Simulation summary

Q: What does r2SCAN give for the V_O defect in m-hafnium(IV) oxide (charge state +2, at the O site coordinated by 3 Hf at 2.04–2.14 Å) (remark: such values missed their lab check)?
A: The initial-state O 1s binding-energy shift from the perfect crystal (one atom 2.9 Å from the defect's centre, the higher in value of 2 sorts there) is 0.50 eV, the initial-state O 1s binding-energy shift from the perfect crystal (one atom 3.0 Å from the defect's centre) is 0.41 eV, the initial-state O 1s binding-energy shift from the perfect crystal (one atom 3.3 Å from the defect's centre) is 0.34 eV, the initial-state O 1s binding-energy shift from the perfect crystal (one atom 3.6 Å from the defect's centre, the lower in value of 2 sorts there) is 0.36 eV, the initial-state O 1s binding-energy shift from the perfect crystal (one atom 3.6 Å from the defect's centre, the higher in value of 2 sorts there) is 0.44 eV and the initial-state O 1s binding-energy shift from the perfect crystal (one atom 4.1 Å from the defect's centre) is 0.72 eV.

Q: What does r2SCAN give for Pca2₁ Hf0.5Zr0.5O2 with 3.12% Sr on cation sites, compensated by vacancies on 1.56% of O sites (film orientation (111), 0% biaxial strain, Zr16Hf15SrO63 simulation cell, one quasi-random structure) (remark: not checked against measurements)?
A: The mean static permittivity (at fixed strain) is 23.9, the static permittivity normal to the film (at fixed strain) is 24.2, the mean optical permittivity is 4.82, the static permittivity along the long axis a (at fixed strain) is 20.8, the static permittivity along b (at fixed strain) is 25.3 and the static permittivity along the polar axis c (at fixed strain) is 25.5.